SrCaB4C4 [P4/nbm]
functional: LDA
remark: doubtful: it includes the strain energy of another functional's geometry
total-energy difference E − E(ordered I422): -13.37 meV atom⁻¹